Computed values

1. monoclinic HfPtS4 (P2/m, no. 10), -3.6% (100) biaxial strain: PBE+D3(BJ) longest distance from S to its first shell of neighbours 2.509 Å, strain normal to the (100) plane 2.964 %
2. monoclinic Pb8S7Se (P2/m, no. 10), +1.5% (001) biaxial strain: r2SCAN meta-GGA longest distance from S to its first shell of neighbours 3.022 Å, strain normal to the (001) plane -1.579 %
3. monoclinic MnFeP2S6 (C2, no. 5), +1.5% [010] uniaxial strain: rev-vdW-DF2 longest distance from S to its first shell of neighbours 2.057 Å, mean transverse strain -0.306 %
4. W2MoS3Se3 (Cm), +0.75% biaxial strain in the (001) plane: PBE+D3(BJ) longest distance from S to its first shell of neighbours 2.423 Å, strain normal to the (001) plane -0.435 %
5. PdSeS (P21/c), +2% uniaxial strain along [001]: rev-vdW-DF2 longest distance from S to its first shell of neighbours 2.404 Å, mean transverse strain -2.369 %
6. emplectite (CuBiS2), +2.4% (001) biaxial strain: DFT (PBE) longest distance from S to its first shell of neighbours 2.614 Å
7. orthorhombic barium zinc oxysulfide (Cmcm, no. 63): DFT (PBEsol) longest distance from S to its first shell of neighbours 2.306 Å
8. monoclinic Hf2SSe2Te (Cm, no. 8), +2.4% [001] uniaxial strain: PBE+D3(BJ) longest distance from S to its first shell of neighbours 2.571 Å, mean transverse strain -0.451 %
9. orthorhombic Pb5SSe4 (Immm, no. 71), +2.4% [001] uniaxial strain: r2SCAN meta-GGA longest distance from S to its first shell of neighbours 3.067 Å, mean transverse strain -0.740 %
10. demicheleite-(Cl) (bismuth sulfochloride) (Pnma, no. 62): r²SCAN+D3(BJ) longest distance from S to its first shell of neighbours 2.711 Å
11. orthorhombic W3MoS8 (Imm2, no. 44), -3% [100] uniaxial strain: PBE+D3(BJ) longest distance from S to its first shell of neighbours 2.415 Å, mean transverse strain 0.485 %
12. monoclinic SnSSe (P2/m, no. 10), +3% [001] uniaxial strain: PBE+D3(BJ) longest distance from S to its first shell of neighbours 2.646 Å, mean transverse strain -0.975 %
13. Pb6S5Se (C2/m), -1.5% biaxial strain in the (100) plane: DFT (PBEsol) longest distance from S to its first shell of neighbours 2.974 Å, strain normal to the (100) plane 1.178 %
14. monoclinic nickel phosphorus trisulfide (C2/m, no. 12), +3% [100] uniaxial strain: PBE+D3(BJ) (remark: not the ground state) longest distance from S to its first shell of neighbours 2.066 Å, mean transverse strain -0.693 %
15. orthorhombic LiCuS2 (Pnnm, no. 58): DFT (PBEsol) longest distance from S to its first shell of neighbours 2.223 Å
16. laffittite (AgHgAsS3), -1.5% (001) biaxial strain: r2SCAN meta-GGA longest distance from S to its first shell of neighbours 2.956 Å, strain normal to the (001) plane 1.794 %